{"formula": "Si nitride Si-N scission by H3PO4 (Si(OH)3-NH2 cluster, aqueous phase)", "case": "plus 3 explicit H2O, etchant conc. 1 M, proceeding associatively", "xc": "LC-ωPBE-D3(BJ)/SMD//B3LYP-D4", "remark": "this method missed its lab check", "relative Gibbs energy of the pre-reactive complex (25 °C, separated reactants as zero) [kJ/mol]": -4.4, "Gibbs free energy of the first transition state (Si-O bond formation) relative to the separated reactants at 25 °C [kJ/mol]": 3.3, "ΔGIM relative to the sum of the isolated reactants (adduct intermediate, T = 25 °C) [kJ/mol]": -35.1, "ΔG of TS2 vs. separated reactants (Si–N cleavage, 25 °C) [kJ/mol]": -3.0, "Gibbs free energy change from the separated reactants to the product complex at 25 °C [kJ/mol]": -68.7}